Within rev-vdW-DF2//r²SCAN+rVV10, the reaction LaCp3 → C15H14La* + H* (by C-H scission; LaCp3 = tris(cyclopentadienyl)lanthanum) at a full inhibitor layer of aniline (bound by aniline → C6H6N* + ½ H2; 2.7 per nm²) on clean W(110) surface (lateral cell area: 1.48 nm²) (remark: not checked against measurements; the inhibitors move aside, over an unknown barrier) is found to have a reaction energy (from the separated reactants to the adsorbed products) of -0.40 eV.